Calculated properties

Formula & Symmetry & System & experiment & Method & Remark & Formation energy per atom [eV per atom] \\
\hline
GaFeTa2O8 & No. 8 & - & - & DFT (r2SCAN) & - & -2.60 \\
BaVSSe2 & No. 38 & FM state & - & DFT (r2SCAN) & - & -1.51 \\
BaNa2SiS3Se & P1 & - & - & MACE-MPA-0 (machine-learned potential) & - & -1.27 \\
Ti4Mn3Ru & No. 47 & - & - & DFT (r2SCAN) & doubtful & -0.32 \\
CsInZnSe2 & Cmme & - & - & r2SCAN+D4 & - & -0.78 \\
Pd2InPb3 & No. 42 & - & - & PET-OMAD-S (machine-learned potential) & - & -0.25 \\
Ag3PO4 & No. 62 & - & Ag3PO4 (P-43n): formation enthalpy = -1005 kJ/mol (298 K) & DFT-PBEsol & - & -1.06 \\
B2NP & No. 156 & - & - & DFT (r2SCAN) & doubtful: it includes the strain energy of another functional's geometry & 0.04 \\
Cr5Cu & No. 123 & - & - & r2SCAN+rVV10 & - & 0.42 \\
As10Te3 & No. 166 & - & - & DFT (LDA) & doubtful: it includes the strain energy of another functional's geometry & 0.03 \\
Ni3Sn2Sb & No. 63 & - & - & DFT (r2SCAN) & - & -0.26 \\
Pt5Ag4 & I4/m & - & - & SevenNet-l3i5 (machine-learned potential) & - & 0.04 \\
Pb2HgSTe2 & No. 139 & - & - & SevenNet-0 (machine-learned potential) & - & -0.29 \\
CoPtPb8 & C222 & - & - & PET-OMat-S (machine-learned potential) & - & 0.02 \\
RbPdF6 & No. 166 & - & - & DFT (r2SCAN) & - & -1.78 \\
InGaSe2 & P3m1 & - & - & MACE-MPA-0+D3(BJ) (machine-learned potential) & - & -0.53 \\